{"compound": "amorphous HfO2 capacitor with Ti3AlC(001) electrodes", "system": "O atom (bonded to 1 Al at 1.96 Å, 2 Hf at 2.12 to 2.16 Å and 1 Ti at 2.54 Å; 1.8 Å into the amorphous HfO2 from the electrode's outer plane) in a stack", "method": "PBEsol ΔSCF on r2SCAN geometries", "remark": "atoms' shifts narrowly missed their lab check; one small model of the interface; the stack's own moments are left out; the shift's zero is unsure by a few tenths of an eV", "core-level O 1s binding-energy shift (relative to the mean line 3 to 5.5 Å from the metal in the amorphous HfO2) [eV]": -0.26, "initial-state part of the O 1s shift (relative to the mean line 3 to 5.5 Å from the metal in the amorphous HfO2) [eV]": 0.16, "final-state (screening) part of the O 1s shift (relative to the mean line 3 to 5.5 Å from the metal in the amorphous HfO2) [eV]": -0.42}
{"compound": "gas-phase dissociative electron attachment e⁻ + CH2CHO → CH2=C=O⁻ + H", "system": "parent molecule: vinoxy radical", "method": "PBE0-D3(BJ)//ωB97X-D3(BJ)", "remark": "not checked against measurements", "thermochemical threshold energy at 0 K [eV]": 1.78}
{"compound": "amorphous HfO2 with 6.7 OH per nm²", "system": "(cyclopentadienyl)tris(dimethylamido)hafnium adsorbed on a full inhibitor layer of benzenethiol (bound by PhSH + OH* → C6H5S* + H2O; 4.2 per nm²), 1.19 nm² cell", "method": "transition-state theory on r2SCAN+rVV10", "remark": "not checked against measurements; one patch of a glass that a learned potential made; with estimated vibrations", "Arrhenius activation energy of molecular desorption (250 °C) [eV]": 0.71, "log10 of the prefactor of molecular desorption in s⁻¹ (250 °C)": 19.1, "log10 of the rate constant of molecular desorption in s⁻¹ (150 °C)": 10.6, "log10 of the rate constant of molecular desorption in s⁻¹ (250 °C)": 12.3}
{"compound": "bare ruthenium(0001)", "system": "isopropoxodimethylaluminium adsorbed on a full inhibitor layer of (dimethylamino)trimethylsilane (bound by SiMe3(NMe2) → SiC5H14N* + ½ H2; 1.9 per nm²), less one molecule per cell,, 1.57 nm² cell, gas at 10 Pa", "method": "transition-state theory on rev-vdW-DF2//r2SCAN+rVV10", "remark": "not checked against measurements; with estimated vibrations", "log10 of the equilibrium fractional coverage by the intact molecule, ignoring reactions (250 °C)": 0.0}
{"compound": "a-ZrO2/a-Al2O3 stack", "system": "O atom (bonded to 3 Zr at 2.06 to 2.12 Å; 4.9 Å from the defect's centre; 4.0 Å into the amorphous ZrO2 from the interface) at an O vacancy (charge 0; 0.3 Å into the amorphous Al2O3 from the interface) in a stack", "method": "PBEsol ΔSCF on HSE06 geometries", "remark": "atoms' shifts narrowly missed their lab check; one small model of the interface", "core-level O 1s binding-energy shift (relative to the mean line inside the amorphous ZrO2 without the defect) [eV]": -0.19, "initial-state part of the O 1s shift (relative to the mean line inside the amorphous ZrO2 without the defect) [eV]": -0.20, "final-state (screening) part of the O 1s shift (relative to the mean line inside the amorphous ZrO2 without the defect) [eV]": 0.01}
{"compound": "amorphous InGaZnO4 of low density (5.53 g/cm³)", "system": "Ga atom (bonded to 4 O at 1.84 to 1.88 Å), defect-free, quenched sample 6", "method": "HSE06 on r2SCAN geometries", "remark": "such values missed their lab check; a learned potential made the glass", "quadrupole coupling C_Q of ⁷¹Ga [MHz]": -14.1}
{"compound": "zinc oxide (ZnO)", "system": "Cu(Zn)-V(Zn) associate, charge 0, spin 3/2, about C1 symmetry, nucleus: O with 1 Cu at 1.90 Å and 3 Zn at 2.01 to 2.02 Å, 1.9 Å from the atom with the most spin, mean of 2 alike", "method": "DD-PBE0 on HSE06 geometries", "remark": "sensitive to the k-mesh", "isotropic ¹⁷O hyperfine coupling a [MHz]": -16.5, "axial ¹⁷O hyperfine coupling b (A∥ = a + 2b) [MHz]": -11.4, "quadrupole coupling eQVzz/h of ¹⁷O [MHz]": -4.08, "net spin on the atom (in its Voronoi cell) [electrons]": 0.214}
{"compound": "AlMe2(OiPr) adsorbed on Si0.5Ge0.5(100), with OH on each dimer's Si and H on its Ge, on alternate sides of the row", "system": "coverage 0.82 per nm², intact", "method": "rev-vdW-DF2//r2SCAN+rVV10", "remark": "not checked against measurements; one random arrangement of the alloy; counts from the monomer, though the vapour can be largely dimers; at best metastable, as a reacted form is lower in r2SCAN+rVV10", "adsorption energy (negative if bound) [eV]": -1.31}
{"compound": "alpha-titanium", "space_group": "No. 194", "system": "titanium-vacancy-assisted migration of titanium-site molybdenum, path: the lowest for long-range travel", "method": "PBEsol", "remark": "a rival form or path lies close; this method missed its lab check", "lowest principal value of the saddle's elastic dipole less the ground state's orientation average (positive if it expands the crystal) [eV]": -3.0, "middle principal value of the saddle's elastic dipole less the ground state's orientation average (positive if it expands the crystal) [eV]": -2.4, "highest principal value of the saddle's elastic dipole less the ground state's orientation average (positive if it expands the crystal) [eV]": 2.3}
{"compound": "(2×1)-reconstructed Ge(100) surface with each dimer atom capped by a single H", "system": "etch step (*Ge)2(*GeH)GeF + HF(g) → (*Ge)(*GeH)GeF2 + *GeH (HF breaking the Ge-Ge back bond), 1.28 nm² cell", "method": "rev-vdW-DF2//r2SCAN+rVV10", "remark": "not checked against measurements", "adsorption energy before reaction (negative if bound) [eV]": -0.51, "reaction energy (from the separated reactants to the product) [eV]": 0.10}
{"compound": "Σ83 (735)[11-2] symmetric tilt grain boundary in diamond-cubic C", "method": "r2SCAN", "remark": "not checked against measurements", "work of separation to the crystal's plain, relaxed faces [J/m²]": 7.20, "work of cleaving the perfect crystal on the boundary's planes [J/m²]": 11.72}
{"compound": "gas-phase dissociative electron attachment e⁻ + SnMe2(NH2) → SnMe2⁻ + NH2", "method": "B2GP-PLYP-D3(BJ)//ωB97X-D3(BJ)", "remark": "not checked against measurements", "thermochemical threshold energy at 0 K [eV]": 1.35}
{"compound": "lone Mn ad-atom on Ta(110)", "method": "r2SCAN+rVV10", "distance to the nearest Ta atom (at the easiest hop's saddle) [Å]": 2.65, "height above the clean surface's outermost atom (at the easiest hop's saddle) [Å]": 2.15, "Bader charge (at the easiest hop's saddle) [e]": 0.07, "magnitude of its Hirshfeld spin moment (at the easiest hop's saddle) [μB]": 4.46}
{"compound": "gaseous bis(1-dimethylamino-2-methyl-2-propoxo)germanium (Ge(dmamp)2)", "system": "N atom (bonded to 3 C and Ge), isolated molecule", "method": "r2SCAN ΔSCF on r2SCAN+rVV10 geometries", "core-level N 1s binding energy (from the vacuum level, calibrated to one measured line) [eV]": 404.96, "core-level N 1s binding-energy shift (relative to N bonded to 3 H in gaseous NH3) [eV]": -0.56, "initial-state part of the N 1s shift (relative to N bonded to 3 H in gaseous NH3) [eV]": 1.49, "final-state (screening) part of the N 1s shift (relative to N bonded to 3 H in gaseous NH3) [eV]": -2.05}
{"compound": "loss of one H atom from adsorbed CH3CH(CH3)NC(CH3)O to the Cu(111) surface, leaving CH3C(CH3)NC(CH3)O* and H*", "method": "harmonic transition-state theory on r2SCAN+rVV10//rev-vdW-DF2", "remark": "the same calculation in rev-vdW-DF2 missed its lab check on barriers", "log10 of the forward rate constant in s⁻¹ (200 °C)": 0.2, "log10 of the forward rate constant in s⁻¹ (300 °C)": 2.5, "log10 of the forward rate constant in s⁻¹ (400 °C)": 4.1, "log10 of the backward rate constant in s⁻¹ (300 °C, per site at unit coverages)": 8.5}
{"compound": "free-standing wurtzite (P6_3mc) GaN(11-20) slab with 10 cation layers", "system": "at -2% biaxial strain, bare", "method": "r2SCAN+rVV10", "remark": "not checked against measurements", "mean bond length in cation layer 1 (counted from the surface, mean of both faces) [Å]": 1.866, "mean bond length in cation layer 2 (counted from the surface, mean of both faces) [Å]": 1.932, "mean bond length in cation layer 3 (counted from the surface, mean of both faces) [Å]": 1.936, "mean bond length in cation layer 4 (counted from the surface, mean of both faces) [Å]": 1.932, "mean bond length in cation layer 5 (counted from the surface, mean of both faces) [Å]": 1.932}
{"compound": "amorphous In-Ga-Zn oxide (In:Ga:Zn = 1:1:4)", "system": "Zn atom (bonded to 5 O; to 4 O without the defect; 3.85 Å from the defect) at an O vacancy holding two H (charge +2; as one H on metal and a hydroxyl; the missing O was bonded to 2 Ga and 1 Zn; nearest metals Ga at 1.8 Å, Zn at 1.9 Å, Ga at 2.0 Å, Ga at 3.2 Å and Ga at 3.4 Å)", "method": "r2SCAN", "remark": "not checked against measurements; a learned potential made the glass; without the cell's charged background, about 0.2 eV higher per unit of positive charge; with the core hole its sign may differ", "initial-state Zn 1s binding-energy shift (relative to its element's mean in the defect-free film) [eV]": -0.10, "initial-state Zn 1s binding-energy shift (relative to the same atom without the defect) [eV]": -0.19}
{"compound": "gas-phase reaction GeH(OH)2⁻ → Ge(OH)2 + H⁻", "method": "ωB97M-V//ωB97X-D3(BJ)", "remark": "not checked against measurements", "dissociation energy at 0 K [eV]": 2.19}
{"compound": "initially bare rutile TiO2(110), after adsorbing 3.5 HF per nm²", "system": "1.15 nm² cell", "method": "rev-vdW-DF2//r2SCAN+rVV10", "remark": "a rebuilt layer, which a real surface needn't reach; sensitive to the slab's thickness", "shift of the vacuum level from the unmodified surface (against the potential deep in the slab) [eV]": 0.03}
{"compound": "an isolated pair of neutral Mn and Re atoms", "system": "lowest electronic state found, relative to the separate atoms", "method": "scalar-relativistic PBE0", "remark": "not checked against measurements", "interaction energy (0.3 Å apart) [eV]": 10304.2, "interaction energy (0.35 Å apart) [eV]": 6842.5, "interaction energy (0.4 Å apart) [eV]": 4636.1, "interaction energy (0.45 Å apart) [eV]": 3228.4, "interaction energy (0.5 Å apart) [eV]": 2311.6, "interaction energy (0.6 Å apart) [eV]": 1250.2}
{"compound": "H_O in orthorhombic Hf0.5Zr0.5O2 between TiN(111) electrodes with 5.6 extra O per nm²", "system": "8.0 Å from the electrode's outer plane at interface 1, in the orthorhombic Hf0.5Zr0.5O2, at a site bonded to 2 Hf + 1 Zr, 6.3×10¹³ per cm²", "method": "LAK", "remark": "one site in one model; the defect moves or rebonds away from this site; includes another atom's leaving its site; the oxide holds a little charge at the Fermi level", "charge state at the electrode's Fermi level [e]": -1}
{"compound": "IrI adspecies on the Si-terminated (011) surface of IrSi (cell axes b < a < c)", "method": "optB88-vdW//rev-vdW-DF2", "remark": "the same calculation in rev-vdW-DF2 missed its lab check", "formation energy (against Ir(s), HI(g) and H2(g)) [eV]": -0.90}
{"compound": "a-Al2O3 (7.2 OH/nm²)", "system": "reaction HCOOH → O2CH* + H* (by O-H scission), 1.11 nm² cell", "method": "r2SCAN+rVV10", "remark": "this method missed its lab check on barriers; includes a surface proton's move; one patch of a glass that a learned potential made; the slab has a lower form", "activation barrier (from the adsorbed state) [eV]": 0.19}
{"compound": "amorphous multicomponent oxide with In, Ga and Zn cations in a mole ratio of 2:1:2", "system": "O atom (neighbours Zn at 1.95 Å (which has 4 O), Zn at 2.09 Å (4 O), In at 2.15 Å (5 O), Zn at 2.16 Å (4 O); 2.66 Å from the defect) at interstitial H (charge 0; as H on metal; nearest metals Zn at 1.7 Å, Ga at 3.0 Å, Zn at 3.4 Å, In at 3.4 Å and In at 3.5 Å)", "method": "LAK on r2SCAN geometries", "remark": "a learned potential made the glass; the structure isn't a minimum in HSE06; this form is never the stable one in HSE06", "isotropic ¹⁷O hyperfine coupling [MHz]": -49.9, "principal ¹⁷O hyperfine value (smallest in size) [MHz]": -31.5, "principal ¹⁷O hyperfine value (middle in size) [MHz]": -32.0, "principal ¹⁷O hyperfine value (largest in size) [MHz]": -86.1}